Simulation summary

Within r2SCAN+rVV10, the (100) surface of Ba5Ga2 (Ibam, No. 72) is found to have a workfunction of 2.4 eV.
CrMnB3 (Cmcm) was studied in r2SCAN, where its largest local moment equals 3.40 μB, its magnetic polarization J equals 0.00 T, its abs(P(E_F)) equals 0.00 % and its min(E_non-FM) − E_FM equals -178.5 meV per magnetic atom.
Within HSE06, La2Zr2O7 (Fd-3m) is found to have a static dielectric constant ε_0 of 30. As measured, it has a static permittivity of 25 (ceramic).
CuO4ScZn2 (P-3m1, No. 164) was studied in r2SCAN, quasi-harmonic to first order, where its average linear CTE at 300 K (r2SCAN) equals 4.1 10⁻⁶/K, its mean α_L (r²SCAN, 300–1000 K) equals 5.6 10⁻⁶/K, its mode-averaged Grüneisen parameter at 300 K calculated with the r²SCAN functional equals 0.67 and its constant-volume thermal pressure coefficient at 300 K from the r2SCAN functional equals 1.78 MPa/K.
GeO4Ra2 (C2/m, No. 12) was studied in r2SCAN, where its bulk modulus B_0 equals 68 GPa.
Within r2SCAN, B2MnRh (P21/c, No. 14) is found to have an enthalpy of formation of -0.4 eV/atom.
The (01-12) surface of HfO6Ti2V (R3, No. 146) was studied in r2SCAN, where its surface formation energy equals 1.4 J m-2.
Within r2SCAN, AsPd8 (Cmmm, No. 65) is found to have an enthalpy of formation of -0.2 eV/atom.
LiLaBi4O12 (P21/m) was studied in HSE06, where its calculated fundamental gap including spin–orbit effects equals 2.68 eV.
Within r2SCAN+rVV10, HgSe4Ta28Te4 (I4/mmm, No. 139) is found to have a magnetic moment of 0.0 μ_B/atom.
Al5CoZr3 (P-3m1, No. 164) was studied in r2SCAN, where its shear modulus μ equals 97 GPa and its E-modulus equals 231 GPa.
Ba3O8Sb2 (R-3m, No. 166) was studied in r2SCAN, where its shear modulus μ equals 30 GPa and its E-modulus equals 79 GPa.
Within the study of a defect (r2SCAN+rVV10, along one configuration coordinate), P on S's site in CdBeS2 (P41212) is found to have a defect electron-phonon coupling strength (Huang-Rhys S) of 13.8 and a room-temperature linewidth of the acceptor emission band of 0.42 eV.
Within r2SCAN, Ba2O5Zr2 (P4/mmm, No. 123) is found to have a shear modulus μ of 79 GPa and an E-modulus of 194 GPa.
Within G0W0 from r2SCAN, with the vacuum from r2SCAN, the (110) surface of Ba8F23Li6Mg2N (Immm, No. 71) (remark: about 1.3 eV more on a face of like energy) is found to have an electron affinity χ at the G_0W_0 level of -0.87 eV and an ionisation energy of the most stable surface (G₀W₀) of 4.32 eV.
Within SCAN, BeN2Th (P21/m, No. 11) is found to have a density of 8.87 g/cm³. Experiment gives BeN2Th (hexagonal) a density of 9.464 g/cm³ (X-ray density).